First-principles data

## Cd2MgTl3F9 (space group P-3m1)
r2SCAN results
Bader volume averaged over Tl sites: 26.5 Å^3
Bader volume averaged over Mg sites: 4.5 Å^3
Bader volume averaged over Cd sites: 13.4 Å^3
Bader volume averaged over F sites: 13.9 Å^3

## Al3Cu2Fe (space group P4/mmm)
r2SCAN results
Bader volume averaged over Fe sites: 19.3 Å^3
Bader volume averaged over Cu sites: 17.4 Å^3
Bader volume averaged over Al sites: 6.9 Å^3

## Zn17Pu2 (space group R-3m)
r2SCAN results
Bader volume averaged over Pu sites: 22.0 Å^3
Bader volume averaged over Zn sites: 15.0 Å^3

## Ga5Fe2Zr4 (space group P2/m)
r2SCAN results
Bader volume averaged over Zr sites: 15.2 Å^3
Bader volume averaged over Fe sites: 16.0 Å^3
Bader volume averaged over Ga sites: 20.1 Å^3

## CoYbB5O10 (space group P21/c)
r²SCAN+U results
Bader volume averaged over Yb sites: 12.2 Å^3
Bader volume averaged over Co sites: 9.7 Å^3
Bader volume averaged over B sites: 1.3 Å^3
Bader volume averaged over O sites: 12.2 Å^3

## AuMn7N2 (space group P4/mmm)
r2SCAN results
Bader volume averaged over Mn sites: 12.1 Å^3
Bader volume averaged over Au sites: 23.4 Å^3
Bader volume averaged over N sites: 9.8 Å^3

## Sn7Mn5 (space group I4mm)
r2SCAN results
Bader volume averaged over Mn sites: 14.3 Å^3
Bader volume averaged over Sn sites: 26.2 Å^3

## Ga3NiTi4 (space group Pmm2)
r2SCAN results
Bader volume averaged over Ti sites: 11.7 Å^3
Bader volume averaged over Ni sites: 17.8 Å^3
Bader volume averaged over Ga sites: 19.4 Å^3

## Ni6CoZr2 (space group C2/m)
r2SCAN results
Bader volume averaged over Zr sites: 13.0 Å^3
Bader volume averaged over Co sites: 12.0 Å^3
Bader volume averaged over Ni sites: 12.7 Å^3

## KRbCO3 (space group C2/c)
r2SCAN results
Bader volume averaged over Rb sites: 25.3 Å^3
Bader volume averaged over K sites: 18.5 Å^3
Bader volume averaged over C sites: 3.5 Å^3
Bader volume averaged over O sites: 17.0 Å^3

## Au2RhMn (space group P4/mmm)
r2SCAN results
Bader volume averaged over Mn sites: 10.7 Å^3
Bader volume averaged over Rh sites: 16.2 Å^3
Bader volume averaged over Au sites: 18.1 Å^3

## PtLi2H4 (space group I4/mmm)
r2SCAN results
Bader volume averaged over Li sites: 3.6 Å^3
Bader volume averaged over Pt sites: 26.6 Å^3
Bader volume averaged over H sites: 8.1 Å^3

## Ca2Sr3P3 (space group P63/mcm)
r²SCAN+rVV10 results
Bader volume averaged over Sr sites: 21.4 Å^3
Bader volume averaged over Ca sites: 15.0 Å^3
Bader volume averaged over P sites: 38.7 Å^3

## CdSr2AsP (space group Cmc21)
r²SCAN+rVV10 results
Bader volume averaged over Sr sites: 20.4 Å^3
Bader volume averaged over Cd sites: 22.4 Å^3
Bader volume averaged over As sites: 37.4 Å^3
Bader volume averaged over P sites: 37.6 Å^3

## MnCuSe2 (space group P-4m2)
r2SCAN results
Bader volume averaged over Cu sites: 14.7 Å^3
Bader volume averaged over Mn sites: 14.5 Å^3
Bader volume averaged over Se sites: 29.8 Å^3

## FeCoS3 (space group Cmc21)
r2SCAN results
Bader volume averaged over Co sites: 9.6 Å^3
Bader volume averaged over Fe sites: 9.1 Å^3
Bader volume averaged over S sites: 16.1 Å^3

## GdS2H (space group P21/m)
r2SCAN results
Bader volume averaged over Gd sites: 16.9 Å^3
Bader volume averaged over H sites: 6.0 Å^3
Bader volume averaged over S sites: 28.0 Å^3

## Au4ZnAl2 (space group Pbam)
r2SCAN results
Bader volume averaged over Au sites: 24.3 Å^3
Bader volume averaged over Zn sites: 12.1 Å^3
Bader volume averaged over Al sites: 7.6 Å^3

## Al7Cu2LaCa2 (space group R-3m)
r2SCAN results
Bader volume averaged over Ca sites: 14.3 Å^3
Bader volume averaged over La sites: 22.6 Å^3
Bader volume averaged over Cu sites: 20.9 Å^3
Bader volume averaged over Al sites: 19.9 Å^3

## C11H12ClNO3 (space group P-1)
r²SCAN+rVV10 results
Bader volume averaged over C sites: 8.9 Å^3
Bader volume averaged over H sites: 6.3 Å^3
Bader volume averaged over O sites: 15.3 Å^3
Bader volume averaged over N sites: 7.1 Å^3
Bader volume averaged over Cl sites: 30.3 Å^3

## NiCaLiF6 (space group P-31c)
r²SCAN+U results
Bader volume averaged over Li sites: 2.9 Å^3
Bader volume averaged over Ca sites: 12.0 Å^3
Bader volume averaged over Ni sites: 7.0 Å^3
Bader volume averaged over F sites: 14.5 Å^3

## Pd6BiSb2 (space group P-62m)
r2SCAN results
Bader volume averaged over Pd sites: 17.4 Å^3
Bader volume averaged over Bi sites: 19.7 Å^3
Bader volume averaged over Sb sites: 18.4 Å^3

## Zr5Sc7 (space group Cm)
r2SCAN results
Bader volume averaged over Sc sites: 17.1 Å^3
Bader volume averaged over Zr sites: 33.3 Å^3

## La3C3Cl2 (space group P21/c)
r2SCAN results
Bader volume averaged over La sites: 22.3 Å^3
Bader volume averaged over C sites: 15.6 Å^3
Bader volume averaged over Cl sites: 28.4 Å^3